First-principles data

r²SCAN+rVV10 predicts that Zn2OS [P2_1] (spin-restricted) has an atomic volume of 15.6 Å3/atom.

r²SCAN+rVV10 predicts that LaRuF7 [P2/c] has an atomic volume of 13.1 Å3/atom.

r2SCAN predicts that MgBe10C4N2 [R-3m] has an atomic volume of 7.0 Å3/atom.

r2SCAN gives MgNpRuO6 [Pmmn] an atomic volume of 11.7 Å3/atom.

r²SCAN+U predicts that Li2MnNb2O5 [R3m] has an atomic volume of 10.1 Å3/atom.

r²SCAN+rVV10 gives ZnTiSb2O6 [P-1] an atomic volume of 13.5 Å3/atom.

r²SCAN+U predicts that AgCo(SeO3)2 [R3] has an atomic volume of 13.0 Å3/atom.

r²SCAN+U+rVV10 gives CrVF8 [P1] an atomic volume of 12.8 Å3/atom.